## hydroxylated monoclinic ZrO2(-111), with 4.5 bridging OH per nm², O atom (in C4H10O3P; bonded to H and P, and to Zr of the surface; donating an H bond to O) of reacted BuPO3H2 (split into C4H10O3P (on Zr) and H (on O)), coverage 0.75 per nm²
r2SCAN ΔSCF on r2SCAN+rVV10 geometries results
remark: its lab check passed, but had no case like this; other products may be lower
core-level O 1s binding energy (from the vacuum level of the adsorbate-free surface, calibrated to one measured line): 537.58 eV
core-level O 1s binding-energy shift (relative to the substrate's own line): 2.92 eV
initial-state part of the O 1s shift (relative to the substrate's own line): 1.54 eV
final-state (screening) part of the O 1s shift (relative to the substrate's own line): 1.38 eV

## α-quartz SiO2(10-10) with 7.6 vicinal silanols per nm², surface O atom (bonded to H and Si; accepting an H bond from O, donating an H bond to O; level with the surface's top heavy atom; one of 5 alike)
PBEsol ΔSCF on r2SCAN+rVV10 geometries results
remark: its lab check passed, but had no case like this
core-level O 1s binding energy (from the vacuum level, calibrated to one measured line): 538.23 eV
core-level O 1s binding-energy shift (relative to the substrate's own line): 0.16 eV

## hydroxylated m-HfO$_{2}$(-111) slab with 2.3 singly coordinated and 2.3 bridge-bonded OH groups per nm² of surface, surface O atom (bonded to 2 Hf, and to Hf of the adsorbate; 0.7 Å below the adsorbate-free surface's top heavy atom) beside the adsorbed product of the step O-H* + O-Hf(OMe)3* → (O)2Hf(OMe)2* + MeOH (earlier: Hf(OMe)4 monomer binds at O-H and loses OMe as MeOH), coverage 0.76 per nm²
HSE06 ΔSCF on r2SCAN+rVV10 geometries results
remark: its lab check passed, but had no case like this; the product may have lower forms
core-level O 1s binding energy (from the vacuum level of the adsorbate-free surface, calibrated to one measured line): 535.24 eV
core-level O 1s binding-energy shift (relative to the substrate's own line): 0.04 eV

## clean (0001)-oriented α-Al$_{2}$O$_{3}$ surface, surface O atom (bonded to 3 Al, and to Si of the adsorbate; level with the adsorbate-free surface's top heavy atom) beside reacted SiH3Cl (split into SiH3 (on O) and Cl (on Al)), coverage 0.73 per nm²
HSE06 ΔSCF on r2SCAN+rVV10 geometries results
remark: its lab check passed, but had no case like this; other products may be lower
core-level O 1s binding energy (from the vacuum level of the adsorbate-free surface, calibrated to one measured line): 537.16 eV
core-level O 1s binding-energy shift (relative to the substrate's own line): 1.93 eV

## a-InGaZnO$_{4}$ with OH coverage of 6.9 nm⁻², surface O atom (bonded to H and In; donating an H bond to O; 0.4 Å above the adsorbate-free surface's top heavy atom) beside intact adsorbed SiMe2(NMe2)2, coverage 0.86 per nm²
HSE06 ΔSCF on r2SCAN+rVV10 geometries results
remark: its lab check passed, but had no case like this; one small patch, and a learned potential made the glass; the surface is metastable, as it has a lower form; a bond of the surface opens
core-level O 1s binding energy (from the vacuum level of the adsorbate-free surface, calibrated to one measured line): 534.84 eV
core-level O 1s binding-energy shift (relative to the substrate's own line): 0.31 eV

## hydroxylated w-ZnO(0001) with a bridging OH coverage of 5.6 nm⁻², surface O atom (bonded to H and Zn, and to Hf of the adsorbate; donating an H bond to O; 0.5 Å above the adsorbate-free surface's top heavy atom) beside the adsorbed product of the step O-H* + Hf(NMe2)4 → O-Hf(NMe2)3* + HNMe2, coverage 0.92 per nm²
r2SCAN ΔSCF on r2SCAN+rVV10 geometries results
remark: its lab check passed, but had no case like this; the slab has an unscreened polarization field; the slab's own field lowers the top's lines by roughly 0.2 eV against the substrate's; the product may have lower forms
core-level O 1s binding energy (from the vacuum level of the adsorbate-free surface, calibrated to one measured line): 534.33 eV
core-level O 1s binding-energy shift (relative to the substrate's own line): 1.05 eV
initial-state part of the O 1s shift (relative to the substrate's own line): 0.10 eV

## amorphous Al$_{2}$O$_{3}$ MIM capacitor with W(110) electrodes, O atom (bonded to 1 Al at 1.83 Å and 2 W at 2.02 to 2.08 Å; 1.5 Å into the amorphous Al2O3 from the electrode's outer plane) in a stack
LAK ΔSCF on r2SCAN geometries results
remark: atoms' shifts narrowly missed their lab check; one small model of the interface; the stack has a lower, rebuilt form; the oxide's binding energies are probably too high
core-level O 1s binding energy (from the Fermi level, calibrated to one measured line): 530.53 eV

## bare Mo(110), O atom (in CH3OS; bonded to S, and to Mo of the surface) of reacted MeSO3H (split into CH3OS (on Mo), O (on Mo) and OH (on Mo)), coverage 0.89 per nm²
PBEsol ΔSCF on r2SCAN+rVV10 geometries results
remark: its lab check passed, but had no case like this; other products may be lower
core-level O 1s binding energy (from the Fermi level, calibrated to one measured line): 530.76 eV